Computed values

| crystal | space group | system | functional | remark | result |
|---|---|---|---|---|---|
| the reaction Rh(cod)(Cp)* + H* → Rh(cod)* + CpH* on Rh(111) | - | cod: 1,5-cyclooctadiene | harmonic transition-state theory on rev-vdW-DF2 | this method missed its lab check on barriers; the path may rise further; only an estimate, as no saddle converged | 200 °C forward rate constant per site at unit coverages, log10(k/s⁻¹) 2.5; 300 °C forward rate constant per site at unit coverages, log10(k/s⁻¹) 4.3; 400 °C forward rate constant per site at unit coverages, log10(k/s⁻¹) 5.6; common logarithm of the rate constant of the back reaction in s⁻¹ per site, at 300 °C and unit coverages -7.2 |
| 4H-carborundum | - | complex formed by a N interstitial and a N interstitial, 4H polytype, charge 0, on the C site with 4 Si at 1.89 Å, atom: Si with 2 N at 1.65 to 1.70 Å and 2 C at 1.79 to 1.82 Å, 1.7 Å from the defect | PBEsol ΔSCF on r2SCAN geometries | such values missed their lab check; the frozen core may make Si's shifts 10 to 20% too large | silicon 2p core-electron binding energy minus its value at the same site in the defect-free lattice -0.23 eV; Si 2p core-level binding energy shift relative to the average over Si sites in the perfect crystal -0.21 eV |
| Nb(110) + 3.3 F nm⁻² (terrace) | - | etch step *NbOF + *F → NbOF2(g) (the Nb is an adatom, and takes F from the terrace), 1.23 nm² cell | r2SCAN+rVV10 | its electronic state is in doubt | interatomic Nb-F distance in the activated complex (bond made by the reaction) 2.30 angstrom; Nb–F distance at the saddle point, shorter of two bonds broken by the reaction 2.68 angstrom; Nb-F distance at the transition state, a bond that the reaction breaks, longer of two 3.61 angstrom; lower bound on ν‡, the imaginary frequency at the saddle point 53 1/cm |
| ZrCuGa | P6$_{3}$/mmc | - | r2SCAN+SOC | not checked against measurements; the lattice has imaginary phonons at 295 K in one or more functionals | (ρ₀λ)_a, constant mean free path 12.1 ×10⁻¹⁶ Ω m²; (ρ₀λ)_c, constant mean free path 9.07 ×10⁻¹⁶ Ω m²; directionally averaged resistivity–mean free path product, constant-λ approximation 10.9 ×10⁻¹⁶ Ω m² |
| Si-centred dangling bond with O₂Si back-bonds near the interface of SiO$_{2}$ grown on Si(110) | - | 1.4 Å into the amorphous SiO2 from interface 1, total charge 0, reaction: Si• + NH3 → Si-NH2 + H | HSE06 | one path at one site in one model; the released atom ends up bonded, not free; an end point may not be fully relaxed; more than one step, with one saddle converged; the path dips below its end; not checked against measurements | back-reaction barrier, E$_{b}$,rev 0.67 eV |
| InGaZnO$_{4}$ in the amorphous state | - | Ga atom (with a share of the trapped electrons; neighbours O at 1.86, 1.95 and 1.96 Å; nearest metal Zn at 2.80 Å; 3.11 Å from the defect) at an O vacancy holding one H (charge -1; as H on metal; the missing O was bonded to 2 Ga and 1 Zn; nearest metals Ga at 1.9 Å, Zn at 2.5 Å, Ga at 2.9 Å, Ga at 3.1 Å and In at 3.6 Å) | HSE06 on r2SCAN geometries | such values missed their lab check; a learned potential made the glass; metals trap two of the electrons, and in HSE06 such forms are almost never as stable as charge +1; includes a lasting rearrangement of the glass; the sign means little, as η is near 1 | ⁷¹Ga quadrupole coupling constant (C_Q) -14.6 MHz; asymmetry parameter η of the electric field gradient tensor 0.98 |
| borophosphosilicate glass with three B and two P to 14 Si (modelled as Si28B6P4O75) | - | reaction P=O + HF → P(F)-OH of one molecule with one P=O bond, at one 1.45 Å bond picked as typical, with the attacked P bonded to O at 1.45, O at 1.57, O at 1.57 and O at 1.58 Å, and the double bond's O to P at 1.45 Å, the 1st of 2 such | rev-vdW-DF2 on r2SCAN+rVV10 geometries | not checked against measurements; the glass is a bond-switching model | relative energy ΔE of the reactant complex (free gas + empty glass = 0) -0.59 eV |
| a-SiO$_{2}$ with a surface OH coverage of 4.1 per nm² | - | H2 adsorbed on a full inhibitor layer of (dimethylamino)trimethylsilane (bound by SiMe3(NMe2) + H* → SiC3H9* + C2H7N; 2.8 per nm²), 1.45 nm² cell | r2SCAN+rVV10 | this method missed its lab check on layers' densities and losses; one patch of a glass that a learned potential made; the slab has a lower form | ΔE$_{ads}$ for the molecularly adsorbed state (negative = stable) -0.03 eV |
| hydroxylated m-ZrO$_{2}$($\bar{1}$11) with 4.5 bridging OH/nm² | - | reaction O-H* + Si(nPr)(OMe)3 → O-Si(nPr)(OMe)2* + MeOH (Si(nPr)(OMe)3 = trimethoxy(propyl)silane), 1.33 nm² cell | HSE06-D3(BJ)//r2SCAN+rVV10 | not checked against measurements | reaction energy from the separated reactants to the adsorbed products -2.29 eV; reaction energy from the separated reactants to the separated products -1.39 eV; gaseous product desorption energy 0.89 eV |
| zinc-blende SiGe | - | Fe interstitial, an ordered alloy, charge +1, spin 3/2, about C3v symmetry, nucleus: Si with 4 Ge at 2.40 Å, 4.65 Å from the atom with the most spin, mean of 3 alike | HSE06 | the isotropic part lacks core polarization | ²⁹Si a$_{iso}$ -3.14 MHz; silicon-29 dipolar hyperfine coupling constant (A∥ − A$_{iso}$)/2 -0.39 MHz |
| pristine monoclinic HfO$_{2}$($\bar{1}$11) slab after adding 10.7 HCl per nm² as adsorbate | - | reaction HCl(g) → HCl(surface, split or whole), 1.31 nm² cell | HSE06//r2SCAN+rVV10 | not checked against measurements; a rebuilt layer, which a real surface needn't reach | mean differential reaction energy over the range from zero to this coverage -0.85 eV; ΔE$_{r}$ averaged over the coverage interval starting at 6.9 nm⁻² and ending at this coverage -0.24 eV |
| Mg segregant at the O-terminated Mo(110)/SiO$_{2}$(0001) coincidence interface (SiO$_{2}$ as α-quartz) | - | most stable site, one solute atom per 1.19 nm², matched at 17:6 surface cells, rotated by 4.7°, SiO2 strained by -0.9% and -4.3% | r2SCAN | an idealized interface, with no sites tried inside the SiO2; the partner has distorted | closest Mg-O separation at the solute atom 1.98 angstrom; Bader charge of the magnesium solute 1.72 e; Voronoi polyhedral volume of the Mg solute atom 13.2 Å3 |
| Ir(111), with a quarter layer of O in fcc hollows (2×2) | - | O atom (bonded to O, and to Ir of the surface) of intact adsorbed O2, coverage 0.98 per nm² | RPBE ΔSCF on r2SCAN+rVV10 geometries | - | O 1s core-level binding energy (CLBE, Fermi-level reference, aligned to one measured peak) 530.72 eV |
| wurtzite AlN with Ga on 33.3% of the cation sites | - | stress-free, one quasi-random Al32Ga16N48 cell, single domain | r2SCAN+rVV10 | - | frozen-ion piezoelectric stress coefficient e33 -0.60 C/m²; internal-relaxation part of the piezoelectric stress coefficient e33 1.79 C/m²; C33 (clamped-ion) 477 GPa |
| gaseous CF2ClI | - | name: chlorodifluoroiodomethane | ωB97M-V without VV10//ωB97X-D3(BJ) | not checked against measurements | isotropic static electronic polarizability 9.52 Å3 |
| gas-phase dissociative ionization e⁻ + SnMe2F → SnMeF⁺ + CH3 + 2 e⁻ | - | - | B2GP-PLYP-D3(BJ)//ωB97X-D3(BJ) | not checked against measurements | thermochemical onset at 0 K 9.86 eV |